Compound & Case & Method & Remark & Result \\
\hline
amorphous In-Zn oxide (In:Zn = 1:3) & Zn atom (neighbours O at 1.98, 2.04, 2.09 and 2.35 Å; nearest metal Zn at 2.76 Å; 1.94 Å from the defect) at an O vacancy (charge +1; the missing O was bonded to 1 In and 3 Zn; nearest metals Zn at 1.9 Å, Zn at 1.9 Å, Zn at 2.5 Å, In at 2.6 Å and In at 3.3 Å) & r²SCAN & a learned potential made the glass; it may ionize in a larger cell; this form is never the stable one in HSE06 & s contribution to the local spin moment in the PAW sphere 0.042 electrons; spin-up minus spin-down p occupancy of the atom's PAW sphere 0.029 electrons; spin-up minus spin-down d occupation in the atom's PAW sphere 0.002 electrons \\
amorphous multicomponent oxide with In, Ga and Zn cations in a mole ratio of 2:1:1 & In atom (neighbours O at 2.07, 2.11, 2.15 and 2.22 Å; nearest metal In at 3.12 Å; 2.15 Å from the defect) with the most spin in its sphere at an O vacancy (charge +1; the missing O was bonded to 2 In and 2 Zn; nearest metals In at 2.1 Å, Zn at 2.2 Å, In at 2.3 Å, Zn at 2.5 Å and Zn at 3.5 Å) & HSE06 on r²SCAN geometries & a learned potential made the glass; it may ionize in a larger cell; this form is never the stable one in HSE06 & s contribution to the local spin moment in the PAW sphere 0.064 electrons; spin-up minus spin-down p occupancy of the atom's PAW sphere 0.035 electrons; spin-up minus spin-down d occupation in the atom's PAW sphere 0.012 electrons \\
amorphous In-Ga-Zn oxide (In:Ga:Zn = 2:1:3) & Zn atom (neighbours O at 1.89, 1.96 and 2.16 Å; H at 1.69 Å; nearest metal Ga at 2.64 Å; 1.69 Å from the defect) at an O vacancy holding one H (charge 0; as H on metal; the missing O was bonded to 2 In, 1 Ga and 1 Zn; nearest metals Zn at 2.1 Å, In at 2.2 Å, In at 2.2 Å, Ga at 2.2 Å and Zn at 3.4 Å) & HSE06 on r²SCAN geometries & a learned potential made the glass; this form is never the stable one in HSE06 & s contribution to the local spin moment in the PAW sphere 0.010 electrons; spin-up minus spin-down p occupancy of the atom's PAW sphere 0.015 electrons; spin-up minus spin-down d occupation in the atom's PAW sphere 0.005 electrons \\
amorphous In-Ga-Zn oxide (In:Ga:Zn = 1:1:4) & O atom (neighbours Zn at 1.89 Å (which has 3 O), Zn at 1.95 Å (4 O), Zn at 1.99 Å (4 O), Zn at 2.19 Å (4 O); 2.89 Å from the defect) at an O vacancy holding one H (charge 0; as H on metal; the missing O was bonded to 4 Zn; nearest metals Zn at 1.5 Å, Zn at 2.3 Å, Zn at 2.9 Å, Zn at 3.1 Å and Zn at 3.2 Å) & r²SCAN & a learned potential made the glass; it may ionize in a larger cell; this form is never the stable one in HSE06 & s contribution to the local spin moment in the PAW sphere 0.005 electrons; spin-up minus spin-down p occupancy of the atom's PAW sphere 0.038 electrons \\
amorphous gallium-zinc oxide (2:1 Ga:Zn) & Ga atom (neighbours O at 1.80, 1.90 and 1.95 Å; nearest metal Ga at 2.87 Å; 4.85 Å from the defect) with the most spin in its sphere at an O vacancy holding one H (charge 0; as H on metal; the missing O was bonded to 2 Ga and 1 Zn; nearest metals Zn at 1.6 Å, Ga at 1.9 Å, Ga at 2.2 Å, Zn at 3.3 Å and Zn at 3.6 Å) & LAK on r²SCAN geometries & a learned potential made the glass; this form is never the stable one in HSE06 & s contribution to the local spin moment in the PAW sphere 0.072 electrons; spin-up minus spin-down p occupancy of the atom's PAW sphere 0.091 electrons; spin-up minus spin-down d occupation in the atom's PAW sphere 0.015 electrons \\
amorphous multicomponent oxide with In, Ga and Zn cations in a mole ratio of 1:3:2 & Ga atom (neighbours O at 1.85, 1.86, 1.88 and 1.90 Å; nearest metal Zn at 2.83 Å; 4.6 Å from the defect) at an O vacancy (charge +1; the missing O was bonded to 1 In and 2 Ga; nearest metals In at 2.1 Å, Ga at 2.1 Å, Ga at 2.8 Å, Ga at 3.2 Å and Ga at 3.3 Å) & HSE06 on r²SCAN geometries & a learned potential made the glass; it may ionize in a larger cell; this form is never the stable one in HSE06 & s contribution to the local spin moment in the PAW sphere 0.008 electrons; spin-up minus spin-down p occupancy of the atom's PAW sphere 0.007 electrons; spin-up minus spin-down d occupation in the atom's PAW sphere 0.002 electrons \\
amorphous In-Ga-Zn oxide (In:Ga:Zn = 2:1:2) & In atom (neighbours O at 2.02, 2.03, 2.14 and 2.22 Å; nearest metal Zn at 2.97 Å; 2.06 Å from the defect) at an O vacancy (charge +1; the missing O was bonded to 1 In, 1 Ga and 1 Zn; nearest metals Ga at 1.7 Å, Zn at 1.9 Å, In at 2.1 Å, Zn at 3.3 Å and In at 3.4 Å) & r²SCAN & a learned potential made the glass; this form is never the stable one in HSE06 & s contribution to the local spin moment in the PAW sphere 0.017 electrons; spin-up minus spin-down p occupancy of the atom's PAW sphere 0.023 electrons; spin-up minus spin-down d occupation in the atom's PAW sphere 0.010 electrons \\
amorphous multicomponent oxide with In, Ga and Zn cations in a mole ratio of 1:1:2 & O atom (neighbours Ga at 1.87 Å (which has 4 O), Zn at 1.94 Å (4 O), In at 2.07 Å (3 O); 3.43 Å from the defect) at an O vacancy (charge +1; the missing O was bonded to 1 In, 1 Ga and 2 Zn; nearest metals In at 1.6 Å, Zn at 2.3 Å, Zn at 2.5 Å, Ga at 2.7 Å and Zn at 3.5 Å) & HSE06 on r²SCAN geometries & a learned potential made the glass; this form is never the stable one in HSE06 & s contribution to the local spin moment in the PAW sphere 0.004 electrons; spin-up minus spin-down p occupancy of the atom's PAW sphere 0.062 electrons \\
InGaZnO4 with an amorphous structure & Zn atom (neighbours O at 1.89, 1.89 and 1.98 Å; H at 1.70 Å; nearest metal Ga at 3.12 Å; 1.7 Å from the defect) at interstitial H (charge 0; as H on metal; nearest metals Zn at 1.7 Å, Zn at 1.7 Å, Ga at 3.1 Å, Ga at 3.2 Å and Zn at 3.4 Å) & HSE06 on r²SCAN geometries & a learned potential made the glass; the structure isn't a minimum in HSE06; this form is never the stable one in HSE06 & s contribution to the local spin moment in the PAW sphere -0.011 electrons; spin-up minus spin-down p occupancy of the atom's PAW sphere 0.017 electrons; spin-up minus spin-down d occupation in the atom's PAW sphere 0.061 electrons \\
amorphous indium-zinc oxide (1:2 In:Zn) & Zn atom (neighbours O at 1.87, 1.99 and 2.04 Å; nearest metal In at 2.66 Å; 3.06 Å from the defect) at an O vacancy holding one H (charge 0; as H on metal; the missing O was bonded to 3 Zn; nearest metals Zn at 1.6 Å, Zn at 1.7 Å, Zn at 2.8 Å, Zn at 3.1 Å and In at 3.2 Å) & r²SCAN & a learned potential made the glass; this form is never the stable one in HSE06 & s contribution to the local spin moment in the PAW sphere 0.069 electrons; spin-up minus spin-down p occupancy of the atom's PAW sphere 0.068 electrons; spin-up minus spin-down d occupation in the atom's PAW sphere 0.004 electrons \\
amorphous In-Ga oxide (In:Ga = 1:1) & O atom (neighbours Ga at 1.80 Å (which has 4 O), Ga at 2.08 Å (5 O), In at 2.14 Å (4 O); 3.62 Å from the defect) at an O vacancy holding one H (charge 0; as H on metal; the missing O was bonded to 2 In and 1 Ga; nearest metals Ga at 1.8 Å, In at 2.3 Å, In at 2.6 Å, In at 3.7 Å and In at 3.7 Å) & r²SCAN & a learned potential made the glass; it may ionize in a larger cell; this form is never the stable one in HSE06 & s contribution to the local spin moment in the PAW sphere 0.010 electrons; spin-up minus spin-down p occupancy of the atom's PAW sphere 0.068 electrons \\
amorphous In-Ga-Zn oxide (In:Ga:Zn = 2:3:1) & In atom (neighbours O at 2.06, 2.17, 2.18, 2.27, 2.30 and 2.45 Å; nearest metal Zn at 2.99 Å; 5.89 Å from the defect) at an O vacancy (charge +1; the missing O was bonded to 2 In and 1 Ga; nearest metals In at 2.3 Å, In at 2.4 Å, Ga at 2.9 Å, In at 3.0 Å and Zn at 3.4 Å) & HSE06 on r²SCAN geometries & a learned potential made the glass; it may ionize in a larger cell; this form is never the stable one in HSE06 & s contribution to the local spin moment in the PAW sphere 0.006 electrons; spin-up minus spin-down p occupancy of the atom's PAW sphere 0.001 electrons; spin-up minus spin-down d occupation in the atom's PAW sphere 0.000 electrons \\